Q: What does r2SCAN+rVV10 give for the reaction Si-O + H2 → Si-H + H-O of one molecule with one Si-O bond in amorphous Al2SiO5 (at one 1.64 Å bond picked as typical, with the attacked Si bonded to 4 O, and the leaving O to 1 Si and 2 Al at angles of 128° and 132° to the bond, in the product) (remark: a learned potential made the glass; other bonds change too)?
A: The distance from the attacked Si to the leaving O is 2.81 Å, the distance from the attacked Si to the molecule's attacking H is 1.43 Å, the distance from the molecule's attacking H to the transferred H is 3.18 Å and the distance from the leaving O to the transferred H is 0.98 Å.

Q: What does ωB97M-V/SMD//B3LYP-D4 with no outer waters give for [Au(C3H3O4)(H2O)] in water (linear, singlet, ligand bound by 1 carboxyl O, protonated at carboxyl O; ligand, in any protonation state: malonate)?
A: The Wiberg bond order from Au to the ligand's carboxyl O is 0.38 and the Wiberg bond order from Au to water is 0.29.

Q: What does PBEsol ΔSCF on r2SCAN+rVV10 geometries give for a surface Al atom (bonded to 3 N, and to S of the adsorbate; 1.7 Å below the adsorbate-free surface's top heavy atom) beside intact adsorbed H2S on AlN(0001), with three F for every four top Al atoms (coverage 1.00 per nm²) (remark: its lab check passed, but had no case like this; the slab has an unscreened polarization field; the slab's own field lowers the top's lines by roughly 0.55 eV against the substrate's; its calibration, in a metal, may not carry over; a bond of the surface opens)?
A: The core-level Al 2p3/2 binding energy (from the vacuum level of the adsorbate-free surface, calibrated to one measured line) is 80.02 eV.

Q: What does r2SCAN give for Fe on Ti's site in TiTaN2 [I41/amd] (an ordered alloy)?
A: The Bader charge of Fe is 0.97 e, the magnetic moment of Fe is 2.88 μB, the relaxation volume is 1.3 Å³ and the shortest Fe-N distance is 2.07 Å.

Q: What does harmonic transition-state theory on r2SCAN+rVV10//rev-vdW-DF2 give for the surface step chd* → cyclo[CH2CHCHCHCHCH]* + H* on the Mo(110) surface carrying 10.7 preadsorbed CO per nm² (1.12 nm² cell, chd: 1,3-cyclohexadiene) (remark: the same calculation in rev-vdW-DF2 missed its lab check on clean surfaces' barriers; may be too fast, as any rise to the separated fragments isn't counted)?
A: The log10 of the forward rate constant in s⁻¹ (200 °C) is 11.5, the log10 of the forward rate constant in s⁻¹ (300 °C) is 11.2 and the log10 of the forward rate constant in s⁻¹ (400 °C) is 11.0.

Task: estimate the r2SCAN result for S_Co at the Si-terminated CoSi2(111)/N-terminated WC-type TaN(0001) coincidence interface (solute replacing Co, d = 1.5 Å from the interface plane, solute density 1/0.86 nm⁻², coincidence cell 7:12, twist 10.9°, ε(TaN) = -2.2%, -2.2%) (remark: not checked against measurements; an idealized interface, with no sites tried inside the TaN; a lower structure may exist; the clean interface may be only metastable).
Answer: segregation energy from a substitutional site in bulk CoSi2 (negative if bound) -0.43 eV

Q: What does HSE06 give for the complex formed by Zn at the Ga position and Si at the Ga position in beta-gallium sesquioxide [C2/m] (charge +1, spin 1/2, on the Ga site with 4 O at a mean 1.84 Å and the Ga site with 4 O at a mean 1.84 Å, about C1 symmetry, nucleus: Zn with 4 O at 1.88 to 2.02 Å, part of the defect, 2.02 Å from the atom with the most spin) (remark: the isotropic part lacks core polarization)?
A: The isotropic ⁶⁷Zn hyperfine coupling a is -12.0 MHz and the axial ⁶⁷Zn hyperfine coupling b (A∥ = a + 2b) is -1.13 MHz.

Task: estimate the PBEsol at r2SCAN's lattice result for C at the O position in rutile tin(IV) oxide (orthorhombic C_2v center, charge q = -1).
Answer: mean distance from C to 3 Sn neighbours (for the defect's C) 2.070 Å

Task: estimate the HSE06-D3(BJ)//r2SCAN+rVV10 with a ωB97M-V cluster correction result for the etch step (*Ge)(*Si)GeCl2 + Cl(g) → (*Si)GeCl3 + *Ge• (Cl• breaking the Ge-Ge back bond; once the site has reacted with 1 Cl2) on Si0.5Ge0.5(100)-(2×1), with one Cl on each dimer atom (at a site where one Ge atom starts bonded to Cl at 2.18, Cl at 2.27, Si at 2.44, Ge at 2.53 Å, 1.22 nm² cell) (remark: not checked against measurements; includes the strain of a crowded layer; one random arrangement of the alloy; without the halogen atom's spin-orbit coupling).
Answer: adsorption energy before reaction (negative if bound) -0.22 eV and reaction energy (from the separated reactants to the product) -2.06 eV

Q: What does LAK on r2SCAN geometries give for a Ga atom (bonded to 4 O; 3.57 Å from the defect) at interstitial H (charge -1; as H on metal; nearest metals Ga at 1.7 Å, Ga at 1.8 Å, Ga at 2.8 Å, Ga at 3.0 Å and Ga at 3.6 Å) in amorphous gallium zinc oxide with an atomic Ga:Zn ratio of 5:1 (remark: such values missed their lab check; a learned potential made the glass; usually not the lowest form at this charge; includes a lasting rearrangement of the glass)?
A: The quadrupole coupling C_Q of ⁷¹Ga is -19.6 MHz.

Task: estimate the r2SCAN on HSE06 geometries result for W on Hf's site next to Zr on Hf's site in monoclinic HfO2 [P21/c] (charge +1, spin 1/2, about C1 symmetry, nucleus: Zr with 7 O at 2.04 to 2.29 Å, part of the defect, 3.45 Å from the atom with the most spin) (remark: not checked against measurements).
Answer: quadrupole coupling eQVzz/h of ⁹¹Zr -29.2 MHz

Q: What does r2SCAN on r2SCAN+rVV10 geometries give for an F atom (in a molecule with no bond to the surface; bonded to Br) of intact adsorbed BrF3 on α-cristobalite SiO2(101) surface with 4.9 single silanol groups per nm² (θ = 0.61 nm⁻²)?
A: The Bader charge of F (ground state) is -0.48 e.

Q: What does HSE06 give for the complex formed by a N-site vacancy and P at the N position in wurtzite gallium mononitride [P6_3mc] (spin magnetic moments of 0 and 1 μB in charge states +3 and +2, respectively) (remark: one charge is never the lowest (negative U); such energies were too low in their lab check)?
A: The vertical emission energy if radiative (electron capture at charge +3) is 1.79 eV and the vertical photoionization energy (hole release from charge +3) is 1.42 eV.

Q: What does G0W0@ωB97X-D3(BJ)//ωB97X-D3(BJ) give for gaseous RuI(CO)4 (name: tetracarbonyliodoruthenium) (remark: not checked against measurements)?
A: The binding energy of occupied level 7 (counted from the highest, with levels of like energy grouped) is 10.8 eV, the binding energy of occupied level 8 (counted from the highest, with levels of like energy grouped) is 10.9 eV, the binding energy of occupied level 9 (counted from the highest, with levels of like energy grouped) is 11.1 eV, the binding energy of occupied level 10 (counted from the highest, with levels of like energy grouped) is 15.1 eV, the binding energy of occupied level 11 (counted from the highest, with levels of like energy grouped) is 16.1 eV and the binding energy of occupied level 12 (counted from the highest, with levels of like energy grouped) is 16.5 eV.

Q: What does r2SCAN give for Rh2Si [Pnma] (Co2Si-type, b < a < c, (101)[010] shear, all other stress components relaxed)?
A: The volume change (at 1.4% shear strain) is 0.0 %, the volume change (at 3.5% shear strain) is 0.1 %, the volume change (at 7% shear strain) is 0.5 %, the volume change (at 10.5% shear strain) is 1.2 %, the volume change (at 12.2% shear strain) is 1.7 % and the volume change (at 14% shear strain) is 2.3 %.

Task: estimate the PBEsol ΔSCF on r2SCAN geometries result for Sr on La's site next to interstitial H in rhombohedral LaAlO3 [R-3c] (charge 0, atom: O with 1 H at 0.99 Å, 2 Al at 1.96 to 2.06 Å, 3 La at 2.56 to 2.96 Å and 1 Sr at 2.87 Å, 1.0 Å from the defect) (remark: such values missed their lab check).
Answer: core-level O 1s binding-energy shift (relative to the perfect crystal) 2.14 eV

Q: What does RPBE on r2SCAN+rVV10 geometries give for a RuAl(110)/FE-ZrO2(001) (Pca2_1)/RuAl(110) junction at zero bias (short circuit) (8 cation planes thick, CsCl-type RuAl strained to fit the film, abrupt single-domain model, polarization counted from cubic fluorite, polarized from bottom to top, with one O moved from the film's outermost layer into the electrode at the top interface, one per 80 Å², neutral cell) (remark: the same calculation in r2SCAN+rVV10 missed its lab check; includes a change in the film far from the defect; includes a slide or shear of the stack)?
A: The energy to move that O into the electrode is 2.24 eV.

Q: What does r2SCAN+rVV10//rev-vdW-DF2 give for the dissociation of adsorbed RhO into adsorbed Rh and O on Rh(100) (remark: the same calculation in rev-vdW-DF2 missed its lab check)?
A: The activation barrier from the adsorbed reactant is 0.26 eV.

Q: What does r2SCAN on HSE06 geometries give for the complex formed by Se on a lattice site and Al on a lattice site in diamond cubic elemental silicon [Fd-3m] (charge 0, spin 1/2, about C3v symmetry, nucleus: Si with 4 Si at 2.36 Å, 4.5 Å from the atom with the most spin, mean of 3 alike) (remark: probably depends on the cell's size)?
A: The net spin on the atom (in its Voronoi cell) is 0.001 electrons.

Task: estimate the TASK result for an O vacancy with 2 La in place of 2 Hf beside it near the interface of amorphous HfO2 on monolayer MoS2 (1.1 Å into the amorphous HfO2 from interface 1) (remark: one site in one model; one charge is only metastable; the defect moves or rebonds away from this site; a nearby site is lower; a lower state of another sort isn't counted; includes a wider rearrangement of the stack; involves a charge at which the stack's own anions bond to each other; the same calculation in HSE06 missed its lab check).
Answer: transition level above valence band of monolayer MoS2 (+2/+1) -0.40 eV

Q: What does ωB97M-V with measured sublimation enthalpies and rev-vdW-DF2's formation energy of the solid give for the reaction Ru(chd)(CO)3(g) + Al(CH3)3(g) → RuAl(s) + C6H6(g) + 1/4 C2H4(g) + 3 CO(g) + 5/2 CH4(g) (chd: 1,3-cyclohexadiene) (remark: this method missed its lab check)?
A: The reaction enthalpy at 298 K is -1.33 eV.

Q: What does r2SCAN+rVV10//rev-vdW-DF2 give for Al(C2H5)Cp adsorbed on Al-terminated D023-ZrAl3(110) (remark: the same calculation in rev-vdW-DF2 missed its lab check; some starts fell apart, so it may be short-lived)?
A: The formation energy (against Al(s), CH4(g) and H2(g)) is 6.87 eV.

Q: What does r2SCAN+rVV10 give for MoCl5 adsorbed on a free monolayer of WSe2 (coverage 0.66 per nm², intact) (remark: not checked against measurements; the gap nearly closes, so it's sensitive to the cell and method)?
A: The adsorption energy (negative if bound) is -0.57 eV.

Task: estimate the B3LYP-D4/C-PCM result for the intermediate in the aqueous oxidation of the Si-H bond of Si(SiH3)2F-H (a cluster model of silicon) by H2O2 with NH3 (3 further explicit waters, etchant at 1 mol/L, its parts already together, multistep oxidation; at this point: adduct).
Answer: Si-H distance (bond to the leaving group) 1.490 Å, Si-O distance (new bond) 1.885 Å and angle between the new bond and the bond to the leaving group 89 degrees

Q: What does DD-r2SCAN give for Be on B's site next to C on As's site in cubic BAs [F-43m] (in its lowest form at each charge) (remark: not checked against measurements)?
A: The relaxation volume (charge 0) is -9.6 Å³, the slope of the formation energy with tensile biaxial strain in the (001) plane (charge 0) is 134 meV/%, the slope of the formation energy with tensile strain under uniaxial stress along [110] (charge 0, minimum over orientations) is 45 meV/% and the slope of the formation energy with tensile strain under uniaxial stress along [110] (charge 0, maximum over orientations) is 87 meV/%.

Task: estimate the r2SCAN result for yttrium- and niobium-codoped HfO2, space group Pbcn (No. 60), cation-site fractions 6.25% Y and 6.25% Nb (0% biaxial strain relative to the polar phase's (001) plane, lowest-energy orientation for this phase, one Hf28Y2Nb2O64 SQS cell) (remark: not checked against measurements).
Answer: shortest edge of the pseudocubic cell 5.043 Å, middle edge of the pseudocubic cell 5.257 Å and longest edge of the pseudocubic cell 5.647 Å

Task: estimate the HSE06 (partly with r2SCAN force constants) + T-matrix and Boltzmann transport result for vanadium at the Zn position in IGZO [R3m] (ordered approximant, net defect charge +3 e, 1×10²⁶ defects/m³, e-ph scattering omitted) (remark: the same calculation in r2SCAN missed its lab check on dopants that give free carriers; the real, disordered material conducts heat much less well).
Answer: mean phonon-defect scattering rate from the mass change alone (1.5 THz) 0.024 ns⁻¹ and mean phonon-defect scattering rate from the mass change alone (3 THz) 1.0 ns⁻¹

Task: estimate the rev-vdW-DF2//r2SCAN+rVV10 result for the reaction Hf(tfac)3* + F* → Hf vacancy + HfF(tfac)3(g) (tfac = trifluoroacetylacetonate) at a top Hf atom (originally bonded to 6 F) on HfF4(100) (1.52 nm² cell) (remark: not checked against measurements; a state may be metastable; crowded by its periodic images).
Answer: desorption energy of the etch product 2.82 eV

Q: What does r2SCAN+rVV10 give for the etch step *AlF + HF(g) → *AlF-F + H (on 1 O) (HF splitting its H-F bond; once the site has reacted with 1 HF) on clean amorphous Al2O3 surface (at a site with one Al that starts bonded to F at 1.66, O at 1.71, O at 1.79 and O at 1.83 Å, 1.11 nm² cell) (remark: one patch of a glass that a learned potential made)?
A: The Al-F distance at the transition state (a bond that the reaction forms) is 2.25 Å, the F-H distance at the transition state (a bond that the reaction breaks) is 1.10 Å and the lower bound on the transition state's imaginary frequency is 252 cm-1.

Q: What does r2SCAN give for an In atom (bonded to 4 O and 1 H; to 5 O without the defect; 1.88 Å from the defect) at interstitial H (charge -1; as H on metal; nearest metals Zn at 1.7 Å, In at 1.9 Å, Zn at 2.9 Å, Zn at 3.4 Å and Ga at 3.5 Å) in non-crystalline In–Ga–Zn oxide with [In]:[Ga]:[Zn] = 2:1:3 (remark: not checked against measurements; a learned potential made the glass; usually not the lowest form at this charge; includes a lasting rearrangement of the glass; without the cell's charged background, about 0.2 eV higher per unit of positive charge; with the core hole its sign may differ)?
A: The initial-state In 1s binding-energy shift (relative to its element's mean in the defect-free film) is 0.23 eV and the initial-state In 1s binding-energy shift (relative to the same atom without the defect) is 0.30 eV.

Task: estimate the optB86b-vdW on r2SCAN geometries result for Co diffusing by the vacancy mechanism in Ru2Al3 [I4/mmm] (replacing ruthenium, with a ruthenium-site vacancy as its partner) (remark: not checked against measurements; an upper bound; activation energies built on it missed their lab check).
Answer: migration barrier (within the (001) plane) 3.08 eV, upper bound on the migration barrier (in all three dimensions) 5.71 eV and top of the highest hop in which the guest moves (above the lowest guest-vacancy pair) 2.76 eV

Task: estimate the r2SCAN result for a Zn atom (bonded to 4 O; 2.46 Å from the defect) at an O vacancy holding two H (charge +2; as one H on metal and a hydroxyl; the missing O was bonded to 1 Ga and 3 Zn; nearest metals Ga at 1.8 Å, Zn at 1.9 Å, Zn at 2.5 Å, Ga at 3.2 Å and Zn at 3.2 Å) in amorphous gallium zinc oxide with an atomic Ga:Zn ratio of 1:5 (remark: such values missed their lab check; a learned potential made the glass).
Answer: quadrupole coupling C_Q of ⁶⁷Zn -27.5 MHz and field-gradient asymmetry η 0.57